First-principles data

PdCo (No. 12); MEAM (force field); volume: 13 Å³ per atom
Ga2PSb, thin (11-20)-oriented layer, thickness ≈ 8 Å, Bi substituted for the outermost Sb; HSEsol; electron affinity: 3.5 eV
β-zirconium chloronitride, 2D form, layer count 2; r2SCAN; electron effective mass: 0.54 electron masses
Li4PH (C2/c), C substituting for P, 1 in 4; HSE06 (remark: doubtful); calculated widest gap near the Fermi level: 1.189 eV
CSi2 (Cm); PBEsol; calculated band gap: 0.0 eV
HfSiTe4 (No. 36); HSE06; calculated band gap: 1.0 eV
WZ aluminium arsenide, (10-10) surface, film thickness 13.9 Å; PBEsol; surface energy: 0.7 J/m²
MoTiS4 (No. 187), Se(S) defect (next to 3 Mo), sublattice concentration 1/16; LDA; density of states within about 0.4 eV of the Fermi level: 0.251 states/eV per atom
In4AlP4As (R3m), (11-20) surface, 4.1 Å film; PBEsol; mean distance to the nearest neighbour: 2.444 Å; distance between the film's outermost nuclei: 2.911 Å; shortest distance between two atoms: 2.299 Å
AlIn3PSb3 (No. 38); WC; calculated band gap: 0.0 eV
PbBi3K2 (No. 166); PET-OMat-S (machine-learned potential); volume: 37 Å³ per atom
InGaAl2P4 (R3m), (11-20) surface, 3.9 Å film; PBE (remark: doubtful: it includes the strain energy of another functional's geometry); surface energy: 0.6 J/m²